Simulation summary

## reaction Ir(EtCp)* + H* → Ir* + EtCpH* on Ir(211), EtCpH: 1-ethylcyclopentadiene
optB88-vdW//rev-vdW-DF2 results
remark: the same calculation in rev-vdW-DF2 missed its lab check; the saddle is only one stage's, and another may be higher; DFT didn't follow the whole path
activation barrier from the separately adsorbed reactants: 1.49 eV

## the reaction cyclo[CCHCH(O)CHCHCH]* + O* → cyclo[CCCH(O)CHCHCH]* + OH* on Ru(10-15)
RPBE//rev-vdW-DF2 results
activation barrier from the separately adsorbed reactants: 1.44 eV

## reaction MoO2F2* + B* → MoO2F* + BF* on the Mo(110) surface
r²SCAN+rVV10//rev-vdW-DF2 results
remark: the same calculation in rev-vdW-DF2 missed its lab check; the barrier may be too low, as DFT didn't follow the whole path; a lower minimum lies just before the saddle
activation barrier from the separately adsorbed reactants: 0.50 eV

## the reaction CH2CHCHCHO* + O* → CH2CHCHCO* + OH* on Rh(111)
r²SCAN+rVV10//rev-vdW-DF2 results
remark: the same calculation in rev-vdW-DF2 missed its lab check; the slab's lower magnetic state isn't used
activation barrier from the separately adsorbed reactants: 1.38 eV